When an O atom (in CO; bonded to C; one of 2 alike) of reacted dicobalt hexacarbonyl tert-butylacetylene (split into C10H10Co2O4 (on Rh) and 2 × CO (on Rh)) on adsorbate-free Rh (111) facet (at a coverage of 1.01/nm²) is calculated with r2SCAN ΔSCF on r2SCAN+rVV10 geometries (remark: not checked against measurements; other products may be lower), the core-level O 1s binding-energy shift (relative to O bonded to C in gaseous CCTBA, after adding the adsorbate-free surface's work function) is -4.06 eV, the initial-state part of the O 1s shift (relative to O bonded to C in gaseous CCTBA, after adding the adsorbate-free surface's work function) is -1.12 eV and the final-state (screening) part of the O 1s shift (relative to O bonded to C in gaseous CCTBA, after adding the adsorbate-free surface's work function) is -2.94 eV. When Ar(i) diffusion in cubic diamond (carbon) (path: the lowest for long-range travel, charge 0) is calculated with HSE06, the diffusion barrier is 2.74 eV.